Calculations on gaseous CrH2⁺ (rearranged, cation of: chromium dihydride) with ωB97M-V//ωB97X-D3(BJ) yield a ground-state spin multiplicity (2S + 1) of 6. With ωB97M-V//ωB97X-D3(BJ), we obtain for gaseous Zr(NEt2)⁻ (anion of: (diethylamido)zirconium) a ground-state spin multiplicity (2S + 1) of 3. Calculations on gaseous Ru(iPr-fmd)3 (iPr-fmd: N,N'-diisopropylformamidinato) with ωB97M-V//PBE0-D3(BJ) yield a ground-state multiplicity of 2. Calculations on gaseous ZrI⁻ (anion of: zirconium monoiodide) with ωB97M-V//ωB97X-D3(BJ) yield a ground-state spin multiplicity (2S + 1) of 3. Calculations on gaseous Pd(Me-amd)2 (Me-amd: N,N'-dimethylacetamidinato) with ωB97M-V//PBE0-D3(BJ) yield a ground-state multiplicity of 1. Calculations on gaseous CrCl3⁺ (cation of: chromium trichloride) with ωB97M-V//ωB97X-D3(BJ) yield a ground-state spin multiplicity (2S + 1) of 3. Calculations on gaseous SeS2 (name: selenium disulfide) with ωB97M-V//ωB97X-D3(BJ) (remark: spin-contaminated) yield a ground-state spin multiplicity (2S + 1) of 1. With ωB97M-V//ωB97X-D3(BJ), we obtain for gaseous Zr(OMe)⁺ (cation of: methoxozirconium) a ground-state spin multiplicity (2S + 1) of 3. Calculations on gaseous MoCl3(OMe)⁺ (cation of: trichloro(methoxo)molybdenum) with ωB97M-V//ωB97X-D3(BJ) yield a ground-state spin multiplicity (2S + 1) of 2. Calculations on gaseous Pd(allyl)F⁺ (cation of: (allyl)fluoropalladium) with ωB97M-V//ωB97X-D3(BJ) yield a ground-state spin multiplicity (2S + 1) of 2. With ωB97M-V//ωB97X-D3(BJ), we obtain for gaseous RhF (name: rhodium monofluoride) a ground-state spin multiplicity (2S + 1) of 3. Calculations on gaseous IrCp(NCMe) (name: (acetonitrile)(cyclopentadienyl)iridium) with ωB97M-V//ωB97X-D3(BJ) yield a ground-state spin multiplicity (2S + 1) of 3. Calculations on gaseous Ni(EtCp)F⁺ (cation of: (ethylcyclopentadienyl)fluoronickel) with ωB97M-V//ωB97X-D3(BJ) (remark: spin-contaminated) yield a ground-state spin multiplicity (2S + 1) of 2. With ωB97M-V//ωB97X-D3(BJ), we obtain for gaseous TiI2 (name: titanium diiodide) a ground-state spin multiplicity (2S + 1) of 3. Calculations on gaseous NbBr3 with ωB97M-V//PBE0-D3(BJ) yield a ground-state multiplicity of 3. With ωB97M-V//ωB97X-D3(BJ), we obtain for gaseous MoHI3 a spin multiplicity of the ground state of 3.